We ran optB88-vdW//rev-vdW-DF2 on the surface reaction cyclo[C(CCH<sub>2</sub>)CHCH(O)CHCH](ads) → cyclo[C(CCH)CHCH(O)CHCH](ads) + H(ads) on Ru(10-11) (remark: not checked against measurements) and found that its energy change of the surface reaction, each species adsorbed on its own is -0.28 eV.